KAgZn3S3O [Cm] was studied in HSE06 (remark: doubtful: the cell and its end members may not have kept one structure), where its alloy formation enthalpy from the Cm parent compounds KAgZn₃O₄ and KAgZn₃S₄ equals 42.50 meV/atom.